Computed values

LaYH6O6 (P-6), -2.4% biaxial strain in the (0001) plane; MS2; atomic volume: 9.0 Å³ per atom
Ru2IrAg (C2/m); SevenNet-l3i5 (machine-learned potential); lowest Γ-point phonon frequency excluding acoustic modes (imaginary reported as negative): 64.87 cm^-1
Y2CdSe4 (P3m1), at 1.5 GPa; GGA-PBE; atomic volume: 32.9 Å³ per atom
NbWGe2Si2 (Cm), +2% biaxial strain in the (001) plane; revPBE; D(E) averaged from about 0.2 eV below to about 0.2 eV above E_F: 0.268 states/eV per atom
TiMo2NiSi4 (Pm); GGA-PBE; unit-cell edge length a: 4.769 Å; lattice parameter b: 4.316 Å; cell parameter along the c axis: 5.428 Å; density: 6.178 g/cm³; average nearest-neighbor distance: 2.428 Å; lattice angle β of the conventional cell: 98.80 °
MnFe7 (P2/m); MEAM (force field); bulk modulus B_0: 166 GPa
zincblende gallium arsenide (F-43m), +4.5% uniaxial strain along [110]; HSE; calculated E_g: 0.65 eV; vs measured: unstrained GaAs (F-43m): band gap = 1.43 eV (bulk)
dysprosium tantalate (P2/c), -3% uniaxial strain along [010]; SCAN (remark: not the ground state); magnetic moment: 0.83 Bohr magnetons per atom
AgNiAsCl (R3m), +1.5% biaxial strain in the (0001) plane; r²SCAN; D(E) averaged from about 0.2 eV below to about 0.2 eV above E_F: 0.700 states/eV per atom; ⟨v_F⟩: 2.633 10⁵ m/s
In2AlAs3 (P3m1), on the lattice of In2AlSb3; PET-OMat-S (machine-learned potential); elastic tensor component C44: 21.38 GPa; ν_H: 0.018; longitudinal sound velocity v_l (polycrystalline): 3.403 km/s; S-wave velocity of the polycrystalline material: 2.383 km/s; Debye temperature from elastic constants: 237.1 K
high quartz (silica); AM05; conduction-band effective mass: 0.53 m0; vs measured: SiO2 (amorphous): electron mass = 0.5 m_e (film, tunnelling effective mass, thermally grown thin oxide, Fowler-Nordheim tunnelling)
1T-platinum disulfide (P-3m1), on the lattice of PtSe2; HSEsol; calculated E_g: 0.63 eV; vs measured: unstrained PtS2 (P-3m1): band gap = 0.95 eV (layer-type structure)
Li8GeO6 (R-3), +1.6% biaxial strain in the (0001) plane; GLLB-SC; conduction-band effective mass: 0.73 m0
BaSb2 (P21/m), -1.2% uniaxial strain along [001]; GGA-PBEsol; distance from antimony to the furthest atom in its first coordination sphere: 2.946 Å; mean transverse strain ε_trans: 0.352 %
GeSiO4 (F-43m), at 1.5 GPa; GGA-PBEsol; atomic volume: 18.7 Å³ per atom
TiV3O8 (P2/m), -1.5% biaxial strain in the (001) plane; GGA-PBEsol; distance from vanadium to the furthest atom in its first coordination sphere: 1.961 Å; perpendicular strain ε_⊥ along the (001) normal: 1.789 %